α-cristobalite SiO2(101) slab bearing 4.9 single silanols (≡Si-OH) per square nanometer of surface, band of the Si-I stretch of I bonded to Si (mixed with the skeletal bend at SiH2 bonded to I and O; one mode per cell) at the reacting site before the step O-SiH2I* + H2O → O-SiH2(OH)* + HI (earlier: SiH2I2 binds at O-H and loses I as HI), 1.6 nm² cell by r²SCAN+rVV10 (remark: not checked against measurements; less sure, as it couples to atoms that were held) => IR intensity per cell from the dynamic dipole normal to the surface 4.9 km/mol
otherwise H-saturated Si(110) surface, band of the bend of SiH bonded to Ge and two Si (mixed with the bend of SiH bonded to three Si; 3 modes per cell) at the reacting site before the step SiH2Cl2(g) → SiHCl2* + H* (at two bonded surface atoms (bare Ge and bare Ge)), 1.3 nm² cell by r²SCAN+rVV10 (remark: not checked against measurements; this method's intensities are noisy on Si and Ge, and weak ones by twofold or more) => IR intensity per cell from the dynamic dipole normal to the surface 2.6 km/mol
hydroxylated α-Al2O3(0001) (15.3 bridging OH/nm²), band of the bend of OH bonded to two Al (the 4th highest in wavenumber of 4 such; one mode per cell) at the reacting site before the step O-H* + SiMe3Cl → O-SiMe3* + HCl, 1.4 nm² cell by GGA-PBEsol (remark: not checked against measurements; less sure, as it couples to atoms that were held; rough, from few k-points) => in-plane infrared intensity I_x + I_y per cell 660 km/mol
germanium (100)-(2×1) surface with one OH group and one hydrogen atom per dimer and the groups lined up on one side of the row, band of the Ge-O stretch of OH bonded to Ge (3 modes per cell) at the reacting site before the step O-H* + SiMe3(NMe2) → O-SiMe3* + HNMe2, 1.3 nm² cell by rev-vdW-DF2 (remark: not checked against measurements) => IR intensity per cell from the dynamic dipole normal to the surface 74 km/mol
(0001) surface of β-Si3N4 bearing 6.0 NH2 and 6.0 NH per square nanometer, band of the symmetric N-H stretch of weakly hydrogen-bonded NH2 bonded to Hf and Si (one mode per cell) at the reacting site after the step N-HfCl3* + NH3 → N-HfCl2(NH2)* + HCl (earlier: HfCl4 binds at N-H and loses Cl as HCl), 1.5 nm² cell by GGA-PBEsol (remark: not checked against measurements; the product may have lower forms) => IR intensity per cell from the dynamic dipole normal to the surface 0.6 km/mol
AlN(0001), with NH2 on three in four of the top Al atoms and NH3 on the rest, band of the torsion of NH2 bonded to Al (mixed with the wag of NH2 bonded to Al; the lower in wavenumber of 2 such; one mode per cell), 1.0 nm² cell by rev-vdW-DF2 (remark: not checked against measurements; the slab has an unscreened polarization field) => IR intensity per cell from the dynamic dipole normal to the surface 2.0 km/mol
hydroxylated m-HfO2(001) surface at a bridging OH coverage of 7.6 nm⁻², band of the bend of OH bonded to two Hf (the 2nd highest in wavenumber of 3 such; one mode per cell) at the reacting site after the step O-H* + SiMe3(NMe2) → O-SiMe3* + HNMe2, 1.1 nm² cell by GGA-PBEsol (remark: not checked against measurements; the product may have lower forms; rough, from few k-points) => in-plane infrared intensity I_x + I_y per cell 130 km/mol